Simulation summary

formula & system & theory & remark & log10 of the Eyring rate constant per bond (s⁻¹) at 80 °C and 1 M etchant \\
\hline
Si-Si bond oxidation of SiF$_3$-Si(SiH$_3$)(GeH$_3$)$_2$ (SiGe cluster model) by peracetic acid in aqueous solution & extra explicit H2O: 3, etchant: 1 mol/L, reaction type: multistep oxidation & r2SCAN-D4/SMD//B3LYP-D4 & this method missed its lab check; the change with temperature is unreliable & 6.6 \\